rVV10 gives trigonal S5Ta2TeW [P3m1, No. 156] (remark: without LO-TO splitting) a top optical phonon of 394 cm-1.

MVS predicts that monoclinic yttrium silver selenide (YAgSe2) [C2/m, No. 12] has a mean electron mass of 0.78 m_e.